First-principles data

Compound  Space group  Case  Theory  Remark  Electron effective mass m* [mₑ]
Sc$_{4}$SeS$_{3}$Te$_{2}$  Cm  -  r2SCAN+rVV10  doubtful  0.54
Al2BiSbO8  Cmmm  -  r2SCAN+rVV10  -  0.24
In$_{3}$Al$_{2}$Ga$_{2}$P$_{2}$As$_{5}$  Cm  -  r2SCAN+D3(BJ)-ATM  -  0.09
MnS2O6F2  P-3  -  LDA+U  -  0.57
W$_{2}$MoSeS$_{3}$Te$_{2}$  Cm  -  r2SCAN+D3(BJ)  -  0.66
Mg$_{6}$S$_{5}$Se  C222  -  HLE17  -  0.31
YSc$_{2}$N$_{3}$  Cmcm  -  r²SCAN  -  0.40
HfSn$_{2}$SiO$_{8}$  Immm  -  PBEsol  -  0.30
InGaSSe  P3m1  2D sheet, thickness of 4 layers  PBEsol+D3(BJ)  -  0.17
Al$_{2}$S$_{2}$Se  I4$_{1}$md  -  r²SCAN  -  0.40
Al$_{3}$AsSb$_{2}$  I$\bar{4}$m2  -  TASK  -  0.27
Li$_{3}$AgF$_{4}$  Pm$\bar{3}$m  -  WC  -  0.56
Mg$_{2}$Zn$_{3}$SSe$_{4}$  P1  -  AK13  -  0.31
LiBaSr3Bi3O12  R-3m  -  r²SCAN  -  0.33
Al$_{6}$PAs$_{5}$  C2  -  HISS  -  0.30
Mg3ZnS3Te  Pmm2  -  PBEsol  -  0.22
LaInZnTeSe$_{2}$  Pm  -  r²SCAN  -  0.29
CaZnAsH  R$\bar{3}$m  -  HISS  -  0.45
Hf$_{2}$PtS$_{3}$Se$_{3}$  Cm  2D sheet, 1L  r2SCAN+rVV10  doubtful  0.99
TiRuIrAl  F$\bar{4}$3m  -  r²SCAN  -  0.43
Bi$_{2}$O$_{2}$BrI  P4mm  2D sheet, thickness of 2 layers  rVV10  -  0.22
Mo$_{4}$S$_{5}$Se$_{2}$Te  Pm  2D sheet, thickness of 2 layers  rVV10  -  0.59
CsRbPtC$_{2}$  P3m1  -  HLE17  -  0.51
Sn$_{2}$OFBr  Cmme  -  r²SCAN  -  0.33